Simulation summary

Sb3S2 (R-3m, no. 166) | r2SCAN | density of electronic states g(E) within roughly 0.2 eV on either side of the Fermi level: 0.547 states/eV per atom
SrHN (Pnma, no. 62) | revM06 | calculated energy gap: 4.7 eV